Calculated properties

## Hf2ZrVO8 [C2/m]
DFT-PBEsol results
magnetic moment per atom: 0.08 μB/atom